[BLYP] La2BiS in R-3m, Ba substituting for La, 1 in 14: density of states within about 0.4 eV of the Fermi energy = 0.475 states/eV per atom
[HSE06] CaMg5Zn2 in Immm, No. 71: density of states within about 0.4 eV of the Fermi energy = 0.349 states/eV per atom
[HSE06+D3(BJ)] VBr2I in Cmcm, No. 63, neutral vanadium monovacancy, simulation box of 32 atoms: density of states within about 0.4 eV of the Fermi energy = 0.189 states/eV per atom, spin polarization around the Fermi energy = 60.53 %, total spin magnetic moment of the cell = 11 μB, largest single-site spin moment (m_max) = 1.951 μB
[GGA-PBEsol] Sc5CuZn4 in P4/mmm, No. 123, neutral Sc monovacancy (site 1 of 3), simulation box of 40 atoms: density of states within about 0.4 eV of the Fermi energy = 0.891 states/eV per atom
[r²SCAN] Y2C electride in R-3m, neutral O interstitial, 36-atom cell: density of states within about 0.4 eV of the Fermi energy = 0.632 states/eV per atom
[r2SCAN+SOC] Ba2MgAu6Si in R-3m, No. 166, Pd dopant on an Au site, 1 in every 18 substituted: density of states within about 0.4 eV of the Fermi energy = 0.396 states/eV per atom
[HISS] Co5Ag3 in Cmmm, No. 65: density of states within about 0.4 eV of the Fermi energy = 0.159 states/eV per atom, spin polarization around the Fermi energy = 27.51 %, largest single-site spin moment (m_max) = 1.994 μB
[rMS-RPBEl] ordered W1.5Mo1.5Pt in P4mm, No. 99: density of states within about 0.4 eV of the Fermi energy = 0.788 states/eV per atom
[HSE06] Pd5CuIn2 in Pbam, No. 55, neutral Pd monovacancy (site 3 of 3), simulation box of 32 atoms: density of states within about 0.4 eV of the Fermi energy = 0.242 states/eV per atom
[HSE06] Ti2Ru3Ga in P-3m1: density of states within about 0.4 eV of the Fermi energy = 0.408 states/eV per atom
[HSEsol] Mg3Y3Pt2Al in P31m, No. 157, neutral Pt monovacancy, simulation box of 54 atoms: density of states within about 0.4 eV of the Fermi energy = 0.585 states/eV per atom
[HSEsol] W5MoIr5Cu in Pm, No. 6, neutral W monovacancy (site 1 of 5), simulation box of 24 atoms: density of states within about 0.4 eV of the Fermi energy = 0.573 states/eV per atom
[GGA-PBEsol] Nb2MoZn in P4/mmm, Cu substituting for Zn, 10% Cu: density of states within about 0.4 eV of the Fermi energy = 0.583 states/eV per atom
[r²SCAN] CsCl-type RhIn, Sn dopant on a Rh site, 1 in every 16 substituted: density of states within about 0.4 eV of the Fermi energy = 0.497 states/eV per atom
[r²SCAN] Nb2WSi3Ge3 in C2, No. 5: density of states within about 0.4 eV of the Fermi energy = 0.297 states/eV per atom, isotropic shear modulus μ (Hill approximation) = 140.3 GPa, aggregate Young's modulus Y (VRH) = 334.6 GPa, formation energy referenced to the C222 phases of Nb2WSi6 and Nb2WGe6 = 27.62 meV per atom, VRH Poisson's ratio = 0.192, longitudinal wave speed cL in a polycrystal = 6.664 km s⁻¹
[vdW-DF] 1T-titanium(IV) selenide, Lu dopant on a Ti site, x_Lu = 5.56%: density of states within about 0.4 eV of the Fermi energy = 0.300 states/eV per atom
[HSE06] MnNi4Si6 in I-42m, No. 121: density of states within about 0.4 eV of the Fermi energy = 0.253 states/eV per atom, spin polarization around the Fermi energy = -14.45 %, largest single-site spin moment (m_max) = 4.272 μB
[rVV10] ReTe2 (rhenium ditelluride) in Pa-3, No. 205: density of states within about 0.4 eV of the Fermi energy = 1.093 states/eV per atom
[BLYP] Mn2Al5 in R-3m, No. 166: density of states within about 0.4 eV of the Fermi energy = 0.412 states/eV per atom
[HSE06] Ta5Pt3 in Cmmm: density of states within about 0.4 eV of the Fermi energy = 0.562 states/eV per atom
[r2SCAN+rVV10+SOC] A15 Cr3Ir, Cd dopant on an Ir site, 1 in every 8 substituted: density of states within about 0.4 eV of the Fermi energy = 1.212 states/eV per atom
[LDA] TiCuAl in I4mm, No. 107, neutral Ti monovacancy, simulation box of 27 atoms: density of states within about 0.4 eV of the Fermi energy = 0.755 states/eV per atom
[r2SCAN+rVV10] TaNbSi3C5 in P3m1, No. 156, neutral Ta self-interstitial, simulation box of 40 atoms: density of states within about 0.4 eV of the Fermi energy = 0.294 states/eV per atom
[r2SCAN+D3(BJ)] 4Ha-tantalum(IV) selenide, Cd dopant on a Ta site (site 3 of 3), 1 in every 12 substituted: density of states within about 0.4 eV of the Fermi energy = 0.579 states/eV per atom